{"formula": "monoclinic (P21/c) ZrO2 with Sc on 6.25% of the cation sites and compensating vacancies on 1.56% of the O sites", "case": "clamped to the polar phase's (001) plane at 0% biaxial strain, in its own lowest orientation, one quasi-random Zr30Sc2O63 cell", "xc": "DFT (r2SCAN)", "remark": "not checked against measurements", "pseudocubic lattice parameter, shortest axis [Å]": 5.071, "bpc (apc ≤ bpc ≤ cpc) [Å]": 5.276, "longest pseudocubic lattice constant [Å]": 5.315}